Calculations on the AlFI + I⁻ channel of DEA to gaseous AlFI2 with B2GP-PLYP-D3(BJ)//ωB97X-D3(BJ) (remark: not checked against measurements) yield a thermochemical threshold energy at 0 K of 0.47 eV. Calculations on the gas-phase dissociative ionization e⁻ + ScH(NHMe)2 → ScH(NHMe)⁺ + NHMe + 2 e⁻ with B2GP-PLYP-D3(BJ)//ωB97X-D3(BJ) (remark: not checked against measurements) yield a thermochemical threshold energy at 0 K of 10.12 eV.